First-principles data

crystal; case; theory; remark; covered area fraction (van der Waals spheres); largest pinhole diameter [Å]; average adsorbate height above the surface (to the top atom of each molecule) [Å]
amorphous SiO2 surface with an OH density of 4.1 nm⁻²; inhibitor layer of 1,2-ethanedithiol (bound by ethanedithiol → C2H5S2* + H*, opening a bond of the surface), 0.7 molecules per nm² in a 1.45 nm² surface cell; r2SCAN+rVV10; "one patch of a glass that a learned potential made; sensitive to the site; the slab has a lower form; this layer may not form"; 0.24; 7.5; 3.0